| formula | symmetry | theory | result |
|---|---|---|---|
| BaBe8As6 | R-3, no. 148 | r2SCAN | electron DOS mass mde 1.5 m0; effective density of states in the conduction band at 300 K 4.7e+19 per cm³; gap to the next-higher conduction band 1.10 eV; hole effective mass mh* 0.41 m0; mdh* 1.2 m0; effective density of states at the valence band edge at 300 K 3.4e+19 per cm³ |
| KSr4(BO3)3 | Ama2, no. 40 | r2SCAN | electron DOS mass mde 0.51 m0; effective density of states in the conduction band at 300 K 9.2e+18 per cm³; gap to the next-higher conduction band 0.92 eV; hole effective mass mh* 9.4 m0; mdh* 8.3 m0; effective density of states at the valence band edge at 300 K 6e+20 per cm³ |
| K2MoO2S2 | C2/c, no. 15 | r2SCAN+rVV10 | electron DOS mass mde 3.7 m0; effective density of states in the conduction band at 300 K 1.8e+20 per cm³; gap to the next-higher conduction band 0.38 eV; hole effective mass mh* 1.8 m0; mdh* 4.6 m0; effective density of states at the valence band edge at 300 K 2.5e+20 per cm³ |
| CuMg2IrO6 | P1 | r2SCAN | electron DOS mass mde 6.2 m0; effective density of states in the conduction band at 300 K 3.9e+20 per cm³; ΔE to next CB (same spin) 0.10 eV; hole effective mass mh* 3.9 m0; mdh* 5.1 m0; effective density of states at the valence band edge at 300 K 2.9e+20 per cm³ |
| BaScIrO6 | P312 | r2SCAN | electron DOS mass mde 14 m0; effective density of states in the conduction band at 300 K 1.4e+21 per cm³; ΔE to next CB (same spin) 0.27 eV; hole effective mass mh* 8.4 m0; mdh* 8.3 m0; effective density of states at the valence band edge at 300 K 6e+20 per cm³ |
| FrNa5P2 | Immm, no. 71 | r2SCAN+rVV10 | electron DOS mass mde 0.12 m0; effective density of states in the conduction band at 300 K 1e+18 per cm³; gap to the next-higher conduction band 1.71 eV; hole effective mass mh* 1.4 m0; mdh* 3.8 m0; effective density of states at the valence band edge at 300 K 1.9e+20 per cm³ |
| Bi3ReO8 | I213, no. 199 | r2SCAN | electron DOS mass mde 18 m0; effective density of states in the conduction band at 300 K 1.9e+21 per cm³; gap to the next-higher conduction band 0.00 eV; hole effective mass mh* 4.7 m0; mdh* 3.7 m0; effective density of states at the valence band edge at 300 K 1.8e+20 per cm³ |
| AgBi2CuSe4 | Pmn21 | r2SCAN+rVV10 | electron DOS mass mde 1.3 m0; effective density of states in the conduction band at 300 K 3.6e+19 per cm³; gap to the next-higher conduction band 0.19 eV; hole effective mass mh* 0.63 m0; mdh* 1.1 m0; effective density of states at the valence band edge at 300 K 3e+19 per cm³ |
| LiScPdGe | F-43m | r2SCAN | electron DOS mass mde 3.1 m0; effective density of states in the conduction band at 300 K 1.4e+20 per cm³; gap to the next-higher conduction band 1.01 eV; hole effective mass mh* 0.35 m0; mdh* 2.0 m0; effective density of states at the valence band edge at 300 K 7e+19 per cm³ |
| fairfieldite (Ca2Mn(PO4)2·2H2O) | - | r2SCAN+U | electron DOS mass mde 0.50 m0; effective density of states in the conduction band at 300 K 8.8e+18 per cm³; ΔE to next CB (same spin) 0.42 eV; mdh* 21 m0; effective density of states at the valence band edge at 300 K 2.4e+21 per cm³; energy separation to the next valence band of the same spin 0.28 eV |
| NiSe2O5 | C2/c | r2SCAN+U+rVV10 | electron DOS mass mde 1.6 m0; effective density of states in the conduction band at 300 K 4.9e+19 per cm³; ΔE to next CB (same spin) 0.19 eV; hole effective mass mh* 4.5 m0; mdh* 6.5 m0; effective density of states at the valence band edge at 300 K 4.2e+20 per cm³ |
| AgCrSnCl6 | P312, no. 149 | r2SCAN+U+rVV10 | electron DOS mass mde 2.8 m0; effective density of states in the conduction band at 300 K 1.2e+20 per cm³; ΔE to next CB (same spin) 0.14 eV; hole effective mass mh* 1.3 m0; mdh* 1.9 m0; effective density of states at the valence band edge at 300 K 6.7e+19 per cm³ |
| Am2AtBr3 | P63mc, no. 186 | r2SCAN+rVV10 | electron DOS mass mde 0.95 m0; effective density of states in the conduction band at 300 K 2.3e+19 per cm³; ΔE to next CB (same spin) 0.00 eV; exchange splitting between the conduction band minima of the two spin channels 0.61 eV; hole effective mass mh* 3.8 m0; mdh* 3.5 m0 |
| MnGeO4 | I41md, no. 109 | r2SCAN+U | electron DOS mass mde 3.2 m0; effective density of states in the conduction band at 300 K 1.5e+20 per cm³; ΔE to next CB (same spin) 0.17 eV; hole effective mass mh* 1.6 m0; mdh* 1.5 m0; effective density of states at the valence band edge at 300 K 4.7e+19 per cm³ |
| Fr2NaVCl6 | Fm-3m, no. 225 | r2SCAN+U+rVV10 | electron DOS mass mde 8.6 m0; effective density of states in the conduction band at 300 K 6.4e+20 per cm³; ΔE to next CB (same spin) 1.18 eV; exchange splitting between the conduction band minima of the two spin channels 1.18 eV; hole effective mass mh* 8.6 m0; mdh* 7.8 m0 |
| GeCPH6Cl3 | P1 | r2SCAN+rVV10 | electron DOS mass mde 1.5 m0; effective density of states in the conduction band at 300 K 4.4e+19 per cm³; gap to the next-higher conduction band 0.08 eV; hole effective mass mh* 0.97 m0; mdh* 1.0 m0; effective density of states at the valence band edge at 300 K 2.6e+19 per cm³ |
| NaAgZnF4 | Imma | r2SCAN | electron DOS mass mde 0.55 m0; effective density of states in the conduction band at 300 K 1e+19 per cm³; gap to the next-higher conduction band 4.06 eV; hole effective mass mh* 6.6 m0; mdh* 12 m0; effective density of states at the valence band edge at 300 K 1e+21 per cm³ |
| Tl3HgZn2F9 | P-3m1 | r2SCAN | electron DOS mass mde 4.6 m0; effective density of states in the conduction band at 300 K 2.5e+20 per cm³; gap to the next-higher conduction band 1.32 eV; hole effective mass mh* 1.8 m0; mdh* 11 m0; effective density of states at the valence band edge at 300 K 8.8e+20 per cm³ |
| Cs2NpPuSe4 | P2/m, no. 10 | r2SCAN+rVV10 | electron DOS mass mde 6.6 m0; effective density of states in the conduction band at 300 K 4.3e+20 per cm³; ΔE to next CB (same spin) 0.10 eV; exchange splitting between the conduction band minima of the two spin channels 0.74 eV; hole effective mass mh* 0.92 m0; mdh* 1.1 m0 |
| (NH4)(N3) | Pmna, no. 53 | r2SCAN+rVV10 | electron DOS mass mde 1.3 m0; effective density of states in the conduction band at 300 K 3.8e+19 per cm³; gap to the next-higher conduction band 0.44 eV; hole effective mass mh* 4.8 m0; mdh* 4.6 m0; effective density of states at the valence band edge at 300 K 2.5e+20 per cm³ |
| Sr4Mg3F14 | P-62m, no. 189 | r2SCAN | electron DOS mass mde 0.54 m0; effective density of states in the conduction band at 300 K 1e+19 per cm³; gap to the next-higher conduction band 1.90 eV; hole effective mass mh* 10 m0; mdh* 13 m0; effective density of states at the valence band edge at 300 K 1.2e+21 per cm³ |
| SnS2 | P63/mmc | r2SCAN+rVV10 | electron DOS mass mde 1.2 m0; effective density of states in the conduction band at 300 K 3.2e+19 per cm³; gap to the next-higher conduction band 0.17 eV; hole effective mass mh* 1.0 m0; mdh* 6.4 m0; effective density of states at the valence band edge at 300 K 4.1e+20 per cm³ |
| CuU3O10 | P-1, no. 2 | r2SCAN | electron DOS mass mde 14 m0; effective density of states in the conduction band at 300 K 1.3e+21 per cm³; ΔE to next CB (same spin) 0.01 eV; hole effective mass mh* 6.0 m0; mdh* 5.8 m0; effective density of states at the valence band edge at 300 K 3.5e+20 per cm³ |
| PbFCl-type HoSF | - | r2SCAN | electron DOS mass mde 0.43 m0; effective density of states in the conduction band at 300 K 7.1e+18 per cm³; gap to the next-higher conduction band 1.62 eV; hole effective mass mh* 0.66 m0; mdh* 1.8 m0; effective density of states at the valence band edge at 300 K 6.1e+19 per cm³ |